Calculated properties

Formula & Case & Method & Remark & Result \\
\hline
Si(100)-(2×1), with one Cl on each dimer atom & etch step (*Si)2(*SiCl)SiCl + NH3(g) → (*Si)2(*SiCl)Si(NH2) + HCl(g) (NH3 replacing Cl), 1.18 nm² cell & r²SCAN+rVV10 & this method missed its lab check on barriers; a higher saddle may lie on the way; the saddle covers only a later part of the step & activation barrier (from the start of the path) 0.57 eV; transition-state energy (relative to the separated reactants) 0.38 eV; overall barrier (largest rise from any state to a later one, desorption included) 0.58 eV \\
H-covered Ge(001)-2×1 & reaction H* + H* → H2(g) (recombinative desorption) at the two atoms of one dimer (Ge-H and Si-H), 2.56 nm² cell & RPBE//r²SCAN+rVV10 & r2SCAN+rVV10 missed its lab check on barriers; a higher saddle may lie on the way; other bonds change too; the surface rearranged as it relaxed & activation barrier 2.00 eV; reverse barrier (from the adsorbed products) 0.74 eV \\
amorphous SiO$_2$ surface bearing 4.1 OH per square nanometer & etch step (*O)SiF3 + COF2(g) → *OCOF + SiF4(g) (COF2 breaking the last Si-O back bond; once the site has reacted with 2 HF), at the Si that starts bonded to F at 1.56, F at 1.57, F at 1.57 and O at 1.60 Å, whose 1.60 Å bond breaks, 1.45 nm² cell & r²SCAN+rVV10 & this method missed its lab check on barriers; one patch of a glass that a learned potential made; one site of one small amorphous model; the surface is metastable, as it has a lower form & activation barrier (from the adsorbed state) 1.72 eV; transition-state energy (relative to the separated reactants) 1.23 eV; reverse barrier (from the adsorbed products) 1.74 eV; overall barrier (largest rise from any state to a later one, desorption included) 1.72 eV \\
β-Si$_3$N$_4$(0001) with NH$_2$ and NH coverages of 6.0 and 6.0 nm⁻² & etch step (*N)2(*NH)SiF + HF(g) → (*N)2SiF2···*NH2 (HF adding across the Si-N back bond (to *NH); biaxially strained by +4%), 1.62 nm² cell & HSE06-D3(BJ)//r²SCAN+rVV10 with a ωB97M-V cluster correction & r2SCAN+rVV10 missed its lab check on barriers; a higher saddle may lie on the way & activation barrier (from the adsorbed state) 1.27 eV; transition-state energy (relative to the separated reactants) 0.59 eV; reverse barrier 0.44 eV \\